We ran DFT (r2SCAN) on S on O's site next to S on O's site in monoclinic HfO2 (P21/c) (remark: S_O–S_O(+6) may not be converged; the host may rearrange around S_O–S_O(+6); a level of S_O–S_O may be missing) and found that its metastable (7+/6+) CTL above the VBM is -0.55 eV and its metastable (6+/5+) CTL above the VBM is 0.88 eV.